DFT results

| formula | space group | functional | remark | result |
|---|---|---|---|---|
| Ba3CaSe4 | Pm-3m | r2SCAN meta-GGA | - | hole mass (harmonic mean over directions) 0.499 m_e; energy of mixing from BaSe and CaSe in the Fm-3m structure 74.11 meV/atom |
| KTlI$_{2}$ | R3m | GGA-PBEsol | - | hole mass (harmonic mean over directions) 1.200 m_e; shear modulus (Hill average) 5.74 GPa; Young's modulus (Hill average) 15.23 GPa; elastic constant C11 18.62 GPa; elastic constant C12 10.48 GPa |
| Zn3Te2O | Cmc21 | r2SCAN-L | - | hole mass (harmonic mean over directions) 0.595 m_e |
| CaMnTe$_{2}$O$_{8}$ | C2/m | r2SCAN meta-GGA | - | hole mass (harmonic mean over directions) 0.462 m_e; largest spin moment on one atom 2.612 μB |
| Cd2HgZnSTe3 | Amm2 | HISS | - | hole mass (harmonic mean over directions) 0.216 m_e; energy of mixing from Cd3ZnSTe3 and Hg3ZnSTe3 in the Amm2 structure -10.83 meV/atom |
| BaMoSe4 | I41/a | r2SCAN meta-GGA | - | hole mass (harmonic mean over directions) 1.004 m_e |
| BiNbO$_{4}$ | P2/c | r2SCAN meta-GGA | - | hole mass (harmonic mean over directions) 0.881 m_e |
| FrFeF$_{6}$ | R$\bar{3}$ | GGA-PBEsol | doubtful | hole mass (harmonic mean over directions) 3.882 m_e |
| Ge$_{2}$BiInTe$_{5}$ | Cm | DFT-LDA | doubtful: the gap is so narrow that the bands may be inverted | hole mass (harmonic mean over directions) 0.194 m_e |
| YNaOS | R$\bar{3}$m | GAM | - | hole mass (harmonic mean over directions) 3.112 m_e |
| SrPb$_{2}$O$_{2}$Cl$_{2}$ | C2/m | r2SCAN meta-GGA | doubtful | hole mass (harmonic mean over directions) 2.628 m_e |
| Li2CdGeS3Se | Cm | r2SCAN meta-GGA | doubtful | hole mass (harmonic mean over directions) 1.474 m_e |